Calculated properties

| formula | space group | functional | remark | ΔE_f [eV/atom] |
|---|---|---|---|---|
| In7N2P5 | I-4m2, #119 | AM05 | doubtful: it includes the strain energy of another functional's geometry | -0.03 |